Q: What does r2SCAN-D4/SMD//B3LYP-D4 give for the wet-etch step in which aqueous OH⁻ breaks the Si-O bond of SiH2(OSiH3)-OSiH3 (a cluster representing HSQ) (microsolvated by 3 extra waters, 1 mol/L etchant, associative route) (remark: this method missed its lab check; the change with temperature is unreliable)?
A: The log10 of the pseudo-first-order Eyring rate constant per bond in s⁻¹ at 80 °C and 1 mol/L etchant is 6.0.